formula, symmetry, theory, mean hole mass [mₑ]
KSbS₂, C2/c, "r²SCAN, averaged at 300 K, over all directions", 1.02